DFT results

crystal  case  method  remark  result
O atom replacing the N of an N dangling bond backed by two Si, near the Si3N4 interface on polar GaN faces  2.5 Å into amorphous Si3N4 from interface 2 (N face, (000-1), of GaN)  r2SCAN  one site in one model; one charge is only metastable; the glass itself may hold the carrier; its depth differs with its charge; the same calculation in HSE06 missed its lab check  transition level above valence band of GaN (0/-1) 3.23 eV; transition level above valence band of GaN (0/-2) 3.15 eV
Ga vacancy near the interface of SiO2 on the polar faces of GaN  interface 1: Ga-polar GaN(0001) against SiO2, site 3.3 Å into GaN with 4 N neighbours  HISS  one site in one model; the same calculation in HSE06 missed its lab check  transition level above valence band of GaN (0/-1) 1.51 eV
H_i near the HfO2/GaN(0001) interface  interface 2: HfO2 on the (000-1) N-terminated face of GaN, site 2.4 Å into the GaN, bonded to 1 N at q = +1, to 3 Ga at q = -1  HSE06  one site in one model; a metastable level; this method missed its lab check  transition level above valence band of GaN (0/-1) 1.47 eV; transition level below conduction band of GaN (0/-1) 1.74 eV; transition level above valence band of amorphous HfO2 (0/-1) 2.13 eV; transition level below conduction band of amorphous HfO2 (0/-1) 3.43 eV